{"compound": "L12 CrPt3", "system": "Si substituting for Cr, substituted fraction x = 1/8", "method": "DFT-PBEsol", "density of states N(E) averaged over approximately EF ± 0.4 eV [states/eV per atom]": 1.044, "near-EF spin polarization [%]": 57.84, "total magnetic moment per cell [μB]": 19.14, "largest on-site spin moment [μB]": 2.764}
{"compound": "Pd4AgSn", "system": "(100) slab, thickness ≈ 8 Å, indices referred to the ordered cell, Cu substituted for the outermost Pd", "method": "DFT-HSE06", "remark": "doubtful", "density of states N(E) averaged over approximately EF ± 0.2 eV [states/eV per atom]": 0.297}
{"compound": "In2Al", "space_group": "#70", "system": "neutral Al-on-In antisite defect (13-fold site), simulation box of 36 atoms", "method": "DFT-PBEsol", "density of states N(E) averaged over approximately EF ± 0.4 eV [states/eV per atom]": 0.449}
{"compound": "(0 1 0)-oriented Ca3PdNi surface", "space_group": "#11", "system": "6.2 Å thick film", "method": "optB88-vdW", "density of states N(E) averaged over approximately EF ± 0.2 eV [states/eV per atom]": 0.403}
{"compound": "(1 1 0)-oriented LaYAgZn surface", "space_group": "#216", "system": "12.9 Å thick film", "method": "HSEsol", "remark": "doubtful: it includes the strain energy of another functional's geometry", "E_surf [J m-2]": 1.01}
{"compound": "Y4ZnSe3", "space_group": "#139", "system": "P substituting for Se (site 1 of 2), substituted fraction x = 1/12", "method": "DFT-HSE06", "density of states N(E) averaged over approximately EF ± 0.4 eV [states/eV per atom]": 0.410}
{"compound": "Al2V2O7", "space_group": "C2/c", "system": "(001) surface, 4.8 Å film", "method": "DFT-PBEsol", "magnetization M [μ_B/atom]": 0.18}
{"compound": "SrCa2Pd2", "space_group": "P4/mbm", "system": "(100) surface, 7.9 Å film", "method": "r²SCAN+SOC", "electron work function [eV]": 2.43}
{"compound": "Mg4GaSn3", "space_group": "#123", "system": "neutral Sn monovacancy (site 2 of 2), 32-atom simulation cell, with respect to the elemental phases", "method": "PET-MAD-S 1.6 (machine-learned potential)", "ΔEf [eV]": 0.46}
{"compound": "Li2MgSi", "space_group": "#216", "system": "neutral Li monovacancy (next to 4 Li and 4 Mg), simulation box of 64 atoms", "method": "DFT-r2SCAN", "mean outward relaxation of the nearest neighbours around the defect [Å]": -0.153, "maximum displacement of a host atom from its unrelaxed position [Å]": 0.318}
{"compound": "ordered RaI0.5Br3.5", "space_group": "#1", "method": "DFT-r2SCAN", "nearest-neighbor distance averaged over Br atoms [Å]": 2.822}
{"compound": "VMo4Si3", "system": "(101) slab, thickness ≈ 11 Å, indices referred to the ordered cell, Nb substituted for the outermost Mo", "method": "DFT-r2SCAN", "calculated bandgap [eV]": 0.00}
{"compound": "SnGe9", "space_group": "I-4m2", "method": "GFN1-xTB (tight binding)", "density of states N(E) averaged over approximately EF ± 0.4 eV [states/eV per atom]": 0.075}
{"compound": "SnGe5Se3Te3", "space_group": "Cm", "method": "SCAN", "remark": "doubtful: it includes the strain energy of another functional's geometry", "ΔHf [eV/atom]": -0.13}
{"compound": "Sc3NiAl5", "space_group": "#157", "system": "neutral Ar in an interstitial position, simulation box of 27 atoms", "method": "DFT-r2SCAN", "density of states N(E) averaged over approximately EF ± 0.4 eV [states/eV per atom]": 0.364}
{"compound": "2H-WTe2", "space_group": "P63/mmc", "system": "Li substituting for W, 1 in 8", "method": "r²SCAN+rVV10", "a-axis lattice constant [Å]": 3.537, "c [Å]": 14.46, "mean distance between the dopant and its 6 nearest neighbours [Å]": 2.846, "volume change per atom [%]": 1.738}
{"compound": "CdGa2Se2Te2", "space_group": "#5", "method": "DFT-HSE06", "calculated maximum gap around the Fermi energy [eV]": 1.968, "calculated gap between the highest occupied and lowest unoccupied levels [eV]": 1.968}
{"compound": "(0001)-oriented yttrium fluoride surface", "space_group": "#165", "system": "10.4 Å thick film", "method": "DFT-HSE06", "calculated bandgap [eV]": 9.23}
{"compound": "SnPbGe10S2Se10", "space_group": "Cm", "method": "DFT-PBEsol", "remark": "doubtful: it relaxed to a cell whose proportions differ from the given one's by over 8%", "mixing enthalpy with respect to Pm SnGe5SSe5 and Pm PbGe5SSe5 [meV per atom]": 0.434}
{"compound": "(1 0 1)-oriented Nb5SiAs2 surface", "space_group": "#140", "system": "11.4 Å thick film", "method": "DFT-PBEsol", "density of states N(E) averaged over approximately EF ± 0.2 eV [states/eV per atom]": 0.604}
{"compound": "Zr5N2", "space_group": "P-1", "system": "Hf substituting for Zr (site 2 of 3), 1 in 20", "method": "OFR2", "remark": "doubtful: it includes the strain energy of another functional's geometry", "energy of substitution [eV]": -0.03}
{"compound": "Si2GeSn", "space_group": "Ama2", "system": "(100) surface, 10.0 Å film, hydrogen-capped", "method": "DFT-PBEsol", "electron affinity (EA) [eV]": 3.77}
{"compound": "CsFeF3", "space_group": "#221", "system": "neutral H in an interstitial position, simulation box of 35 atoms", "method": "DFT-r2SCAN", "maximum displacement of a host atom from its unrelaxed position [Å]": 0.234}
{"compound": "(1 1 0)-oriented CuAlGe surface", "space_group": "#216", "system": "4.1 Å thick film", "method": "TM", "density of states N(E) averaged over approximately EF ± 0.2 eV [states/eV per atom]": 0.273}
{"compound": "Ta7Mo", "space_group": "#166", "system": "neutral Ta monovacancy (next to 14 Ta), simulation box of 32 atoms", "method": "DFT-HSE06", "density of states N(E) averaged over approximately EF ± 0.4 eV [states/eV per atom]": 0.904}
{"compound": "Hf2Ni9Al", "space_group": "#123", "system": "neutral Al monovacancy, 48-atom simulation cell, with respect to the elemental phases", "method": "DFT-PBEsol", "ΔEf [eV]": 4.15}
{"compound": "Sc4FeBi", "space_group": "C2/c", "system": "(001) surface, 10.3 Å film", "method": "r²SCAN+SOC", "density of states N(E) averaged over approximately EF ± 0.2 eV [states/eV per atom]": 0.894}
{"compound": "Zr5Ru4Ni", "space_group": "P4/mmm", "system": "(110) surface, 9.1 Å film", "method": "DFT-HSE06", "calculated bandgap [eV]": 0.00}
{"compound": "(0 0 1)-oriented Ti5CN4 surface", "space_group": "#139", "system": "10.6 Å thick film", "method": "DFT-PBEsol", "electron work function [eV]": 2.88}
{"compound": "WCu4", "space_group": "#6", "system": "neutral O in an interstitial position, simulation box of 30 atoms", "method": "DFT-PBEsol", "density of states N(E) averaged over approximately EF ± 0.4 eV [states/eV per atom]": 0.509}
{"compound": "TaCu2", "space_group": "P6/mmm", "system": "Zr substituting for Ta, 1 in 12", "method": "DFT-HSE06", "density of states N(E) averaged over approximately EF ± 0.4 eV [states/eV per atom]": 0.210}
{"compound": "WSi4C5", "space_group": "R3m", "method": "r²SCAN+rVV10", "remark": "doubtful: it includes the strain energy of another functional's geometry", "ΔHf [eV/atom]": -0.09}